DFT results

Task: estimate the ωB97X-D3(BJ) result for the product complex of the gas-phase reaction Si(CH3)3(N(CH3)2) + Si(O)(OSiH3)3 → Si(CH3)3(N(CH2)(CH3)) + Si(OH)(OSiH3)3 (doublet; second reactant: a molecular model of a non-bridging oxygen, which is an Si-O radical; surface modeled: silica).
Answer: interatomic distance R(C-H) for the bond cleaved during the reaction 1.97 angstrom, Mayer bond order of the C–H bond broken in the reaction 0.20, O–H distance (bond formed in the reaction) 0.98 angstrom and Mayer bond order of the O–H bond formed in the reaction 0.84

Task: estimate the r2SCAN + a Boltzmann size-effect model result for Ru2Si (Pnma) ((001) top surface, current along [010], single crystal with fully diffuse surfaces) (remark: not checked against measurements; its bulk resistivity comes from a calculation that missed its lab check).
Answer: ρ(295 K) of a square wire, w = h = 5 nm 40.1 μΩ cm, ρ(295 K) of a square wire, w = h = 10 nm 32.8 μΩ cm and ρ(295 K) of a square wire, w = h = 20 nm 29.2 μΩ cm

Task: estimate the r2SCAN+rVV10 result for a 6-atom Co cluster on bare WC(0001), ending in W (lowest form found, unreacted with the surface) (remark: this method missed its lab check; a larger cell may hold a lower, longer shape; the reference is hcp Co, though this method puts fcc lower).
Answer: energy per metal atom referenced to the bulk phase of the metal 0.25 eV

Q: What does HSE06 (partly with r2SCAN force constants) + T-matrix and Boltzmann transport give for the point defect Bi_Zn in wurtzite zinc monoxide (defect charge +1, conc. 1E20 cm-3, w/o free-carrier scattering, directional avg.) (remark: the same calculation in r2SCAN missed its lab check on dopants that give free carriers; the defect's scattering is probably a little low)?
A: The lattice thermal conductivity κL at 200 K is 32.7 W m-1 K-1, the lattice thermal conductivity κL at 400 K is 19.6 W m-1 K-1 and the lattice thermal conductivity κL at 600 K is 13.7 W m-1 K-1.

Q: What does rev-vdW-DF2 give for solid Zn(C13H30N3S)2 (C13H30N3S has SMILES CC(C)(C)N=S(C)(=NC(C)(C)C)[N-]C(C)(C)C) (molecular solid with C2/c symmetry, 2-formula-unit primitive cell, idealized ordered version of a disordered crystal)?
A: The mean Zn-N bond length is 2.013 angstrom, the nearest N–H distance between neighboring molecules is 2.45 angstrom, the nearest C–H distance between neighboring molecules is 2.75 angstrom and the shortest H···H contact between neighboring molecules is 2.24 angstrom.

Q: What does DD-RSH-CAM give for the point defect C_Ti in tetragonal perovskite barium metatitanate (remark: the perfect host is probably unstable at 0 K)?
A: The transition level (+4/+3) above Ev is 1.05 eV and the transition level (+4/+3) below Ec is 3.31 eV.

Q: What does optB88-vdW//rev-vdW-DF2 give for the reaction MoOBr* → MoO* + Br* on Si-terminated Mo3Si(110) (remark: the same calculation in rev-vdW-DF2 missed its lab check)?
A: The forward barrier Ea,fwd, referenced to the adsorbed reactant is 0.61 eV.

Task: estimate the transition-state theory on r2SCAN+rVV10 result for bis(ethylbenzene)molybdenum adsorbed on a full inhibitor layer of aniline (bound by aniline → C6H6N* + ½ H2; 2.6 per nm²) on bare Mo(110) (1.54 nm² cell, gas at 10 Pa) (remark: not checked against measurements; a structure isn't fully relaxed; with estimated vibrations).
Answer: log10 θeq of the intact molecule at 250 °C, neglecting reactions -6.4

Task: estimate the r2SCAN ΔSCF on r2SCAN+rVV10 geometries result for a Cl atom (in BCl2; bonded to B; one of 2 alike) of reacted BCl3 (split into CH3BCl2 (with CH3 from the slab, with no bond to the surface) and Cl (on Si)) on TMS-functionalized α-cristobalite SiO2(101) with 2.4 O-TMS and 2.4 OH per nm² (0.61 nm⁻² coverage) (remark: its lab check passed, but had no case like this; one of several forms of this termination; other products may be lower).
Answer: chlorine 2p3/2 ionisation energy referred to the adsorbate-free surface's vacuum level after calibration against a single measured line 205.07 eV

Q: What does PBE0-D3(BJ)//ωB97X-D3(BJ) give for the gas-phase dissociative ionization e⁻ + IrMeCl3 → IrMeCl2⁺ + Cl + 2 e⁻ (remark: not checked against measurements; a ground state's spin is unsure)?
A: The thermodynamic threshold (T = 0 K) is 11.63 eV.

Task: estimate the rev-vdW-DF2 result for the reaction Ti(CH3)2(Cp)* → Ti(CH3)2* + (Cp)* on Si-terminated C49-TiSi2(021) (axes a < c < b) (remark: this method puts whole depositions too far uphill; a bond is so stretched that an adsorbate may be little more than its pieces).
Answer: reaction energy at infinite separation of the adsorbed species 0.39 eV

Q: What does B2GP-PLYP-D3(BJ)//ωB97X-D3(BJ) give for SeHI → SeI + H (gas phase) (remark: not checked against measurements)?
A: The bond dissociation energy at 0 K is 2.84 eV.

Q: What does harmonic transition-state theory on optB88-vdW//rev-vdW-DF2 give for the surface step Al(CH3)3* + RuF5* → Al(CH3)3F* + RuF4* on the aluminum-terminated (100) face of RuAl (remark: the same calculation in rev-vdW-DF2 missed its lab check on barriers; a lower minimum lies just before the saddle; DFT didn't follow the whole path)?
A: The log10 k_fwd (s⁻¹ per site, unit coverages) at 200 °C is 11.2, the log10 k_fwd (s⁻¹ per site, unit coverages) at 300 °C is 11.7 and the log10 k_fwd (s⁻¹ per site, unit coverages) at 400 °C is 12.1.

Task: estimate the r2SCAN-D4/SMD//B3LYP-D4 result for the aqueous reaction H2O + SiH3(GeH3) → GeH3(OH) + SiH4 (undissociated molecules at 1 mol/L in pure water, no explicit solvent) (remark: checked against only a few measurements).
Answer: change in Gibbs energy on reaction at 25 °C -5.9 kJ mol⁻¹

Task: estimate the ωB97M-V//ωB97X-D3(BJ) result for the gas-phase dissociation Al2Cl6⁺ → AlCl3⁺ + AlCl3 (remark: not checked against measurements).
Answer: dissociation energy (T = 0 K) 1.81 eV

Task: estimate the PBEsol + Boltzmann transport result for hcp Ru(11-20) under a thin melt-quenched SiC layer (layer of 45 atoms per nm², mean of 2 samples, 80 Å² surface cell) (remark: the same calculation in r2SCAN missed its lab check; a learned potential made the layer).
Answer: fraction of drift momentum lost in surface scattering, 1 - p (0 if specular) 0.842, one surface's contribution to (ρ − ρ0)d in a thick film, averaged over all current directions 6.51 μΩ cm nm, Δρ·d per surface, thick-film limit, I ∥ [0001] 3.49 μΩ cm nm and Δρ·d per surface, thick-film limit, I ∥ [1-100] 9.54 μΩ cm nm

Task: estimate the PBE0-D3(BJ)//ωB97X-D3(BJ) result for gaseous TeOBr (name: bromooxotellurium) (remark: not checked against measurements).
Answer: vertical ionisation energy (VIE) 9.11 eV, IP_ad 9.07 eV and EA_v 1.94 eV

Q: What does HSE06 on r2SCAN geometries give for an O atom (bonded to 1 In and 2 Ga; 3.19 Å from the defect) at interstitial H (charge -1; as H on metal; nearest metals In at 1.8 Å, Ga at 2.1 Å, In at 2.3 Å, Ga at 3.3 Å and In at 3.4 Å) in amorphous indium gallium oxide with an atomic In:Ga ratio of 1:1 (remark: such values missed their lab check; a learned potential made the glass; usually not the lowest form at this charge)?
A: The ¹⁷O quadrupole coupling constant (C_Q) is 5.40 MHz.

Q: What does PBE0-D4//rev-vdW-DF2 give for gaseous PbBr2 in the saturated vapor over solid PbBr2 (chain structure, space group Pnma, 4 formula units per primitive cell) (remark: the same calculation in rev-vdW-DF2 missed its lab check on differences between like compounds; melting and decomposition are ignored; the crystal's vibrations may need more k-points)?
A: The mole fraction at the temperature giving a vapor pressure of 1 Torr is 0.99.

Q: What does rev-vdW-DF2 give for CH3N(CH3)CCH(a) → N(CH3)2(a) + CHC(a), NiAl(110), Al/Ni termination (remark: not checked against measurements)?
A: The reaction energy at infinite separation of the adsorbed species is 0.28 eV.

Task: estimate the RPBE on r2SCAN geometries result for the (111) CTB centred on a cation layer in tantalum(IV) carbide (Fm-3m, #225) (remark: not checked against measurements).
Answer: planar fault energy 211 mJ/m²

Q: What does ωB97M-V/C-PCM//B3LYP-D4 give for Si nitride Si-N bond cleavage by OH⁻ (Si(NH2)3-NHSi(NH2)3 cluster, aqueous phase) (3 additional explicit H₂O, etchant at 1 mol L⁻¹, associative reaction path) (remark: this method missed its lab check; the change with temperature is unreliable; ωB97M-V's Si-N barriers are far below those from measured etch rates)?
A: The log₁₀(k_TST/s⁻¹) per bond (80 °C, [etchant] = 1 M) is -1.9.

Task: estimate the ωB97M-V//ωB97X-D3(BJ) result for the gas-phase reaction CBrI2⁻ → CBrI + I⁻ (remark: not checked against measurements).
Answer: dissociation energy (T = 0 K) 1.19 eV

Q: What does r2SCAN on HSE06 geometries give for In on Al's site in α-Al2O3 (R-3c) (charge -1, spin 1/2, about C3 symmetry, nucleus: Al with 6 O at 1.85 to 1.99 Å, 4.84 Å from the atom with the most spin, mean of 3 alike) (remark: this charge is never the stable one; the isotropic part lacks core polarization)?
A: The ²⁷Al isotropic hyperfine coupling constant is 13.2 MHz and the ²⁷Al anisotropic hyperfine constant b (A∥ = a + 2b) is 0.34 MHz.

Q: What does r2SCAN-D4//ωB97X-D3(BJ) give for the gas-phase dissociative electron attachment e⁻ + InMeF → InMe⁻ + F (remark: not checked against measurements)?
A: The thermodynamic threshold (T = 0 K) is 3.57 eV.

Task: estimate the optB88-vdW//PBE0-D3(BJ) result for the gas-phase reaction CH3CH(CH3)NC(CH3)NC(CH3)CH3 → CH3C(CH3)NC(CH3)NH + CH3CHCH2 (remark: not checked against measurements).
Answer: ΔH_rxn at 298 K 79.8 kJ mol⁻¹

Task: estimate the PBE0-D3(BJ)//ωB97X-D3(BJ) result for the gas-phase dissociative ionization e⁻ + ScH(NHMe)2 → ScH(NHMe) + NHMe⁺ (rearranged) + 2 e⁻ (remark: not checked against measurements).
Answer: thermodynamic threshold (T = 0 K) 10.05 eV

Task: estimate the PBEsol result for a cluster of 3 Al atoms on the clean (100) surface of distorted cubic TaN (putative global minimum, unreacted with the surface) (remark: the same calculation in r2SCAN+rVV10 missed its lab check; a soft, vacancy-free slab, unlike the real crystal).
Answer: −E_form per atom of the adsorbed cluster, relative to isolated adatoms (positive = stable) 0.25 eV, E_detach (one atom to an isolated adatom) 0.28 eV, energy per metal atom referenced to the bulk phase of the metal 0.20 eV and binding energy per atom relative to free atoms (positive = bound) 3.61 eV

Q: What does transition-state theory on RPBE//r2SCAN+rVV10 give for the reaction O-Si(OEt)3* + H2O → O-Si(OH)(OEt)2* + EtOH (co-reactant's ligand exchange; following O-H* + Si(OEt)4 → O-Si(OEt)3* + EtOH; the grafted Si is bonded to one O of the surface) on amorphous InGaZnO4 with 6.9 OH/nm² (surface cell area 1.16 nm²) (remark: r2SCAN+rVV10 missed its lab check on barriers; one patch of a glass that a learned potential made; the barrier may be largely the molecule's release from another site)?
A: The common logarithm of the barrier-crossing frequency per free site, in s⁻¹, from the gas at 1 Torr and 100 °C is -14.2, the common logarithm of the barrier-crossing frequency per free site, in s⁻¹, from the gas at 1 Torr and 200 °C is -11.1, the common logarithm of the barrier-crossing frequency per free site, in s⁻¹, from the gas at 1 Torr and 300 °C is -9.0 and the common logarithm of the barrier-crossing frequency per free site, in s⁻¹, from the gas at 1 Torr and 400 °C is -7.5.

Q: What does detailed balance with unit sticking on rev-vdW-DF2 give for Br* on Si-terminated tetragonal WSi2(112) (remark: this method missed its lab check on binding energies)?
A: The log10 of the rate constant for desorption in s⁻¹ at 200 °C is -20.7, the log10 of the rate constant for desorption in s⁻¹ at 300 °C is -14.7 and the log10 of the rate constant for desorption in s⁻¹ at 400 °C is -10.4.

Q: What does rev-vdW-DF2 give for H atom transfer from adsorbed CH3CO to the Si-terminated CoSi2(111) surface, leaving CH2CO*?
A: The carbon-hydrogen distance in the activated complex (bond being broken) is 1.68 angstrom, the magnitude of the TS imaginary frequency with the slab atoms held fixed is 1046 1/cm, the net adsorbate charge at the transition state from Bader analysis is -1.24 e and the ZPE correction to Ea,fwd is -0.17 eV.

Q: What does transition-state theory on HSE06-D3(BJ)//r2SCAN+rVV10 give for the reaction C6H11O* + H* → C6H12O at a full inhibitor layer of 3-hexyne (bound by hexyne + H* → C6H11*; 3.0 per nm²) on hydroxylated (-111) surface of monoclinic ZrO2, with 4.5 bridging OH groups per nm² (1.33 nm² surface unit cell) (remark: r2SCAN+rVV10 missed its lab check on layers' densities and losses)?
A: The Arrhenius Ea,fwd at 250 °C is 1.19 eV, the decadic logarithm of the rate constant for the forward step in s⁻¹ at 250 °C is 1.9, the lg(k_rev/s⁻¹), T = 250 °C is 12.0, the Arrhenius activation energy for desorption of the gaseous product at 250 °C is 1.13 eV and the decadic logarithm of the rate constant for release of the gaseous product from the surface in s⁻¹ at 250 °C is 7.6.